## La₂O₂(CN₂) [No. 12]
r²SCAN results
formation enthalpy: -2.27 eV per atom

## WC-gated stack (high-k: 2.6 nm HfO₂, IL: 0.5 nm SiO₂) with 2 C in the O plane
PBEsol rigid separation results
ideal work of separation: 7.75 J/m^2

## Br–Si(O)–Si–Br dimers at +1% strain
VASP (PBE, half hole) results
Si(2p) core-electron binding energy shift at the right atom: 0.55 eV

## type-B NiSi₂/Si interface at a doping concentration of 2 × 10²⁰ cm⁻³
Our DFT code (PBE) results
Schottky barrier height for electrons: 0.461 eV
ideal work of separation: 2.28 J/m^2
depth of the electron chemical potential in the slab's own bands: 0.00 eV
log10 of the p-type specific contact resistance: -8.89 Ω cm²

## C dopant in Al₅Ga₃₁N₃₆
HSE06 with charge correction, and PBE+U band edges corrected to HSE06 results
defect level (VBM = 0): 1.036 eV
optical emission energy Eem: 2.10 eV

## 4H-SiC, doped with 10^20 cm⁻³ Al, grown at 1800 °C with anion share 1 and 10^−1 bar of hydrogen, annealed at 1200 °C
VASP (PBEsol) results
remark: hydrogen from H2 or its compound with the anion, whichever gives it the lower chemical potential; in holes, at the solubility limit
log₁₀ of the upper limit on doping in cm⁻³: 20.32

## Lu₂O₂(SO₄) [No. 15]
r²SCAN results
formation enthalpy: -2.89 eV per atom

## LuOAt [P4/nmm]
DD-RSH-CAM with spin-orbit coupling results
theoretical Eg: 3.09 eV

## Rh₃TlB₂ [No. 187]
r²SCAN+rVV10 results
calculated density: 11.36 g/cm3
E_hull (compound itself excluded from the hull): -13 meV atom⁻¹
crystal binding energy relative to isolated atoms: 5.72 eV per atom
density of states at the Fermi energy: 0.34 per eV per atom

## Al knocked out of AlN
GGA-PBEsol results
Frenkel defect energy: 10.1 eV

## NdAuO₂ [No. 194]
r²SCAN results
remark: 4f levels left out
theoretical Eg: 2.86 eV

## YRe₂ [No. 227], (111) face
GGA-PBE results
surface energy per unit area: 2.07 J/m^2

## BiPO4 [C2221]
r²SCAN results
calculated density: 5.91 g/cm3
crystal binding energy relative to isolated atoms: 4.88 eV per atom
experiment: BiPO4 (P21/m): density 6.323 g/cm³

## α-Hg₂MoO₄, (010) face
r²SCAN+rVV10 results
VBM depth below vacuum (semi-local functional): 6.73 eV
electron affinity Eea calculated with a semilocal XC functional: 4.83 eV

## Ba₂Sb [No. 139]
r²SCAN results
V/N: 43.8 Å3/atom

## MgCuAs [No. 129]
r²SCAN results
formation enthalpy: -0.43 eV per atom